{"compound": "ordered Cd0.6Zn0.4S0.8Te0.2", "space_group": "No. 160", "method": "GGA-PBEsol", "shear modulus (VRH average) [GPa]": 20.73, "Young's modulus (Voigt–Reuss–Hill average) [GPa]": 55.83, "C11 [GPa]": 93.06, "C12 [GPa]": 44.96, "C13 [GPa]": 41.16}
{"compound": "InGaAlAs3", "space_group": "No. 156", "method": "PET-MAD-S 1.6+D3(BJ) (machine-learned potential)", "lowest ω_opt(Γ) (< 0 if imaginary) [1/cm]": 46.64}
{"compound": "Ga6Se5S", "space_group": "No. 156", "system": "+2.4% [1-100] uniaxial strain", "method": "M11", "calculated energy gap [eV]": 5.89}
{"compound": "RbHS", "space_group": "Cmcm", "method": "M06-SX", "calculated E_g (direct) [eV]": 4.209}
{"compound": "LaTaAs", "space_group": "No. 129", "method": "HSE", "calculated energy gap [eV]": 0.00}
{"compound": "Hf3Si5", "space_group": "No. 189", "method": "r²SCAN", "ΔH_f [eV per atom]": -0.44}
{"compound": "NaMgLa2", "space_group": "No. 25", "method": "HSE", "lowest ω_opt(Γ) (< 0 if imaginary) [1/cm]": 54.57}
{"compound": "Au3SF2", "space_group": "No. 71", "system": "+2.4% [100] uniaxial strain", "method": "r2SCAN+D3(BJ)-ATM", "atomic volume [Å³/atom]": 16.8}